Simulation summary

t-phase Hf$_{0.5}$Zr$_{0.5}$O$_{2}$ (space group P42/nmc) with 6.25 cation% Sc and 3.12 cation% W, σ = 0, single SQS configuration, Zr$_{15}$Hf$_{14}$Sc$_{2}$WO$_{64}$ by LDA (remark: the same calculation in r2SCAN+rVV10 missed its lab check) → relative energy with respect to the ferroelectric Pca2_1 phase 34.3 meV per formula unit
antipolar orthorhombic (Pbca) ZrO2 with Tb on 12.5% of the cation sites and compensating vacancies on 3.12% of the O sites, stress-free, one quasi-random Zr28Tb4O62 cell by r²SCAN (remark: not checked against measurements; a more distorted form of the stress-free polar phase is lower) → relative energy with respect to the ferroelectric Pca2_1 phase -13.2 meV per formula unit
t-phase HfO$_{2}$ (space group P42/nmc) with 3.12 cation% Y and 3.12 cation% V, σ = 0, single SQS configuration, Hf$_{30}$YVO$_{64}$ by r2SCAN+rVV10 (remark: this method missed its lab check; the tetragonal cell is distorted, and is tetragonal only on average) → relative energy with respect to the ferroelectric Pca2_1 phase 34.5 meV per formula unit
monoclinic P21/c ZrO$_{2}$ co-doped with Ga (3.12%) and V (3.12%) on the cation sublattice, σ = 0, single SQS configuration, Zr$_{30}$GaVO$_{64}$ by GGA-PBEsol (remark: not checked against measurements) → relative energy with respect to the ferroelectric Pca2_1 phase -47.4 meV per formula unit
La,Y-codoped t-HfO$_{2}$ (P42/nmc) with 3.12% La and 3.12% Y on the cation sublattice and 1.56% of O sites vacant for charge compensation, σ = 0, single SQS configuration, Hf$_{30}$LaYO$_{63}$ by LDA (remark: the same calculation in r2SCAN+rVV10 missed its lab check; the tetragonal cell is distorted, and is tetragonal only on average) → relative energy with respect to the ferroelectric Pca2_1 phase 14.2 meV per formula unit
antipolar Pbca phase of Hf$_{0.5}$Zr$_{0.5}$O$_{2}$ with La and W substituted on 12.5% and 6.25% of the cation sites, respectively, σ = 0, single SQS configuration, Hf$_{13}$Zr$_{13}$La$_{4}$W$_{2}$O$_{64}$ by r2SCAN+rVV10 (remark: not checked against measurements) → relative energy with respect to the ferroelectric Pca2_1 phase 1.8 meV per formula unit
monoclinic P21/c Hf$_{0.5}$Zr$_{0.5}$O$_{2}$ co-doped with Sc (12.5%) and W (6.25%) on the cation sublattice, σ = 0, single SQS configuration, Hf$_{13}$Zr$_{13}$Sc$_{4}$W$_{2}$O$_{64}$ by LDA (remark: not checked against measurements) → relative energy with respect to the ferroelectric Pca2_1 phase -54.2 meV per formula unit
t-phase Hf$_{0.5}$Zr$_{0.5}$O$_{2}$ (space group P42/nmc) with 3.12 cation% Ge and 3.12 cation% Ti, σ = 0, single SQS configuration, Hf$_{15}$Zr$_{15}$GeTiO$_{64}$ by r2SCAN+rVV10 (remark: this method missed its lab check) → relative energy with respect to the ferroelectric Pca2_1 phase 19.1 meV per formula unit
monoclinic (P21/c) HfO2 with Si on 3.12% of the cation sites and Ce on 3.12% of the cation sites, stress-free, one quasi-random Hf30SiCeO64 cell by LDA (remark: not checked against measurements) → relative energy with respect to the ferroelectric Pca2_1 phase -40.4 meV per formula unit
t-phase ZrO$_{2}$ (space group P42/nmc) with 6.25 cation% Ge and 6.25 cation% Ce, σ = 0, single SQS configuration, Zr$_{28}$Ge$_{2}$Ce$_{2}$O$_{64}$ by HSE06 on r2SCAN+rVV10 geometries (remark: the same calculation in r2SCAN+rVV10 missed its lab check) → relative energy with respect to the ferroelectric Pca2_1 phase -46.5 meV per formula unit
antipolar orthorhombic (Pbca) Hf$_{0.25}$Zr$_{0.75}$O$_{2}$ doped with 6.25 cat.% Y, charge-compensated by oxygen vacancies on 1.56% of the O sites, σ = 0, single SQS configuration, Zr$_{23}$Hf$_{7}$Y$_{2}$O$_{63}$ by LDA (remark: not checked against measurements) → relative energy with respect to the ferroelectric Pca2_1 phase -10.3 meV per formula unit
antipolar orthorhombic (Pbca) HfO2 with N on 1.56% of the anion sites and H on 1.56% of the anion sites, no external stress, supercell composition Hf$_{32}$O$_{62}$NH by GGA-PBEsol (remark: not checked against measurements) → relative energy with respect to the ferroelectric Pca2_1 phase -15.5 meV per formula unit
antipolar Pbca phase of ZrO$_{2}$ with La and V substituted on 9.38% and 9.38% of the cation sites, respectively, σ = 0, single SQS configuration, Zr$_{26}$La$_{3}$V$_{3}$O$_{64}$ by LDA (remark: not checked against measurements; the polar phase is strongly distorted) → relative energy with respect to the ferroelectric Pca2_1 phase 21.0 meV per formula unit
t-phase ZrO$_{2}$ (space group P42/nmc) with 3.12 cation% Sr and 6.25 cation% Ta, σ = 0, single SQS configuration, Zr$_{29}$Ta$_{2}$SrO$_{64}$ by HSE06 on r2SCAN+rVV10 geometries (remark: the same calculation in r2SCAN+rVV10 missed its lab check) → relative energy with respect to the ferroelectric Pca2_1 phase 25.3 meV per formula unit
tetragonal (P42/nmc) HfO2 with N on 3.12% of the anion sites and H on 3.12% of the anion sites, stress-free, Hf32O60N2H2 cell by r²SCAN (remark: the same calculation in r2SCAN+rVV10 missed its lab check; the tetragonal cell has distorted in this method) → relative energy with respect to the ferroelectric Pca2_1 phase 69.1 meV per formula unit
antipolar orthorhombic (Pbca) HfO2 with N on 1.56% of the anion sites and F on 1.56% of the anion sites, no external stress, supercell composition Hf$_{32}$O$_{62}$NF by r²SCAN (remark: not checked against measurements) → relative energy with respect to the ferroelectric Pca2_1 phase -14.3 meV per formula unit
P21/c ZrO$_{2}$ co-doped with 6.25% Ta on the cation sublattice and 3.12% N on the anion sublattice, σ = 0, single SQS configuration, Zr$_{30}$Ta$_{2}$O$_{62}$N$_{2}$ by LDA (remark: not checked against measurements) → relative energy with respect to the ferroelectric Pca2_1 phase -46.7 meV per formula unit
non-polar orthorhombic (Pbcn) ZrO2 with N on 3.12% of the anion sites and Cl on 3.12% of the anion sites, no external stress, supercell composition Zr$_{32}$O$_{60}$N$_{2}$Cl$_{2}$ by r2SCAN+rVV10 (remark: not checked against measurements) → relative energy with respect to the ferroelectric Pca2_1 phase 64.7 meV per formula unit
charge-compensated Cr-doped HfO$_{2}$, space group Pbcn (No. 60), 12.5% cation-site doping, 3.12% of O sites vacant, σ = 0, single SQS configuration, Hf$_{28}$Cr$_{4}$O$_{62}$ by HSE06 on r2SCAN+rVV10 geometries (remark: not checked against measurements) → relative energy with respect to the ferroelectric Pca2_1 phase -21.6 meV per formula unit
Tm-doped m-HfO$_{2}$ (P21/c), 6.25 cat% Tm, with 1.56% compensating O vacancies, σ = 0, single SQS configuration, Hf$_{30}$Tm$_{2}$O$_{63}$ by r²SCAN (remark: not checked against measurements) → relative energy with respect to the ferroelectric Pca2_1 phase -52.8 meV per formula unit
t-phase HfO$_{2}$ (space group P42/nmc) with 6.25 cation% Ba and 6.25 cation% W, σ = 0, single SQS configuration, Hf$_{28}$Ba$_{2}$W$_{2}$O$_{64}$ by r²SCAN (remark: the same calculation in r2SCAN+rVV10 missed its lab check; the tetragonal cell is distorted, and is tetragonal only on average) → relative energy with respect to the ferroelectric Pca2_1 phase -4.9 meV per formula unit
tetragonal (P42/nmc) ZrO2 with Ba on 3.12% of the cation sites and Ta on 6.25% of the cation sites, stress-free, one quasi-random Zr29Ta2BaO64 cell by GGA-PBEsol (remark: the same calculation in r2SCAN+rVV10 missed its lab check) → relative energy with respect to the ferroelectric Pca2_1 phase 21.5 meV per formula unit
scandium- and chlorine-doped tetragonal Hf$_{0.5}$Zr$_{0.5}$O$_{2}$ (space group P42/nmc) with Sc on 6.25% of the cation sites and Cl on 3.12% of the anion sites, σ = 0, single SQS configuration, Hf$_{15}$Zr$_{15}$Sc$_{2}$O$_{62}$Cl$_{2}$ by r2SCAN+rVV10 (remark: this method missed its lab check; the tetragonal cell is distorted, and is tetragonal only on average) → relative energy with respect to the ferroelectric Pca2_1 phase 44.4 meV per formula unit
Y-doped t-HfO$_{2}$ (P42/nmc, 12.5% cation substitution, 3.12% of O sites vacant for charge compensation, dopants filling successive cation planes normal to the polar-phase c axis), no external stress, supercell composition Hf$_{28}$Y$_{4}$O$_{62}$ by HSE06 on r2SCAN+rVV10 geometries (remark: the same calculation in r2SCAN+rVV10 missed its lab check; a more distorted form of the stress-free polar phase is lower; the tetragonal cell is distorted, and is tetragonal only on average) → relative energy with respect to the ferroelectric Pca2_1 phase -28.4 meV per formula unit
Ba-doped, O-deficient tetragonal Hf$_{0.75}$Zr$_{0.25}$O$_{2}$ (P42/nmc) with Ba on 6.25% of cation sites and compensating vacancies on 3.12% of O sites, σ = 0, single SQS configuration, Hf$_{23}$Zr$_{7}$Ba$_{2}$O$_{62}$ by r2SCAN+rVV10 (remark: this method missed its lab check; the tetragonal cell is distorted, and is tetragonal only on average) → relative energy with respect to the ferroelectric Pca2_1 phase 4.2 meV per formula unit
lanthanum- and hydrogen-doped tetragonal Hf$_{0.5}$Zr$_{0.5}$O$_{2}$ (space group P42/nmc) with La on 6.25% of the cation sites and H on 3.12% of the anion sites, σ = 0, single SQS configuration, Hf$_{15}$Zr$_{15}$La$_{2}$O$_{62}$H$_{2}$ by r²SCAN (remark: the same calculation in r2SCAN+rVV10 missed its lab check) → relative energy with respect to the ferroelectric Pca2_1 phase 46.6 meV per formula unit
Si:Hf$_{0.25}$Zr$_{0.75}$O$_{2}$ in the antipolar Pbca phase, 3.12 cation% Si, σ = 0, single SQS configuration, Zr$_{24}$Hf$_{7}$SiO$_{64}$ by r2SCAN+rVV10 (remark: not checked against measurements) → relative energy with respect to the ferroelectric Pca2_1 phase -1.2 meV per formula unit
P21/c HfO$_{2}$ co-doped with 6.25% Y on the cation sublattice and 3.12% H on the anion sublattice, σ = 0, single SQS configuration, Hf$_{30}$Y$_{2}$O$_{62}$H$_{2}$ by r2SCAN+rVV10 (remark: not checked against measurements) → relative energy with respect to the ferroelectric Pca2_1 phase -36.1 meV per formula unit
Pr-doped m-HfO$_{2}$ (P21/c), 12.5 cat% Pr, with 3.12% compensating O vacancies, σ = 0, single SQS configuration, Hf$_{28}$Pr$_{4}$O$_{62}$ by LDA (remark: not checked against measurements; the polar phase is strongly distorted) → relative energy with respect to the ferroelectric Pca2_1 phase -6.0 meV per formula unit
antipolar Pbca phase of ZrO$_{2}$ with Mg and Mo substituted on 6.25% and 6.25% of the cation sites, respectively, σ = 0, single SQS configuration, Zr$_{28}$Mg$_{2}$Mo$_{2}$O$_{64}$ by HSE06 on r2SCAN+rVV10 geometries (remark: not checked against measurements) → relative energy with respect to the ferroelectric Pca2_1 phase 3.8 meV per formula unit
tetragonal (P42/nmc) ZrO2 with Sr on 6.25% of the cation sites and Mo on 6.25% of the cation sites, stress-free, one quasi-random Zr28Sr2Mo2O64 cell by GGA-PBEsol (remark: the same calculation in r2SCAN+rVV10 missed its lab check) → relative energy with respect to the ferroelectric Pca2_1 phase -26.6 meV per formula unit
monoclinic P21/c phase of HfO$_{2}$ with 3.12 cat.% Sr, a compensating O-vacancy site fraction of 1.56% and an uncompensated one of 3.12%, σ = 0, single SQS configuration, Hf$_{31}$SrO$_{61}$ by r2SCAN+rVV10 (remark: not checked against measurements) → relative energy with respect to the ferroelectric Pca2_1 phase -23.9 meV per formula unit